Computed values

1. Ti4MoWC4 (space group Pm), -1.5% biaxial strain in the (001) plane: DFT-PBEsol D(E) averaged from about 0.2 eV below to about 0.2 eV above EF 0.314 states/eV per atom, ΔE vs. the undeformed cell 7.881 meV/atom, mean in-plane stress σ∥ (positive = tensile) -7.745 GPa
2. RbK₅P₂ (space group #156): DFT-PBEsol atomic volume 35.0 Å³ per atom